Simulation summary

With GGA-PBEsol, we obtain for the (110) face of L21 CrRu2Si (4.1-Å-thick slab) (remark: not the ground state) a spin polarisation in the vicinity of the Fermi level of 22.71 % and a largest local spin magnetic moment μ_spin of 2.028 μB. With PW91, we obtain for the (110) face of PbSnTe2 (space group P4/mmm) (13.0-Å-thick slab) a CBM depth below vacuum of 3.6 eV. Calculations on GeS2Se2Sn (space group Pm) with PBE0@PBE yield a computed bandgap energy of 1.6 eV. Calculations on Si substituting for Ga (next to 3 P and 1 Sb) in Ga2PSb (space group P3m1) (1 in 18) with r²SCAN yield a unit cell dimension a of 4.098 Å, a c-axis length of 6.719 Å, a mean distance between the dopant and its 4 nearest neighbours of 2.444 Å and a relative change in mean atomic volume of 0.218 %. Calculations on Ge2SSe3 (space group C2) with GGA-PBE (remark: doubtful: it includes the strain energy of another functional's geometry) yield a ΔHf of -0.3 eV per atom. With HSE, we obtain for a freestanding sheet of GaIn5S6 a computed width of the largest electronic gap close to EF of 2.941 eV and a computed HOMO-LUMO energy gap ΔEHL of 2.941 eV. With GGA-PBEsol, we obtain for a neutral Nb interstitial in Ba3Sr2Ta2Nb2O15 (space group P3m1) (24-atom cell) (remark: doubtful) a net magnetic moment of the simulation cell (spin only) of 1.062 μB and a largest local spin magnetic moment μ_spin of 0.155 μB. Calculations on Al2As5Ga3 (space group Cm) with GGA-PBEsol yield a ΔHf of -0.4 eV per atom.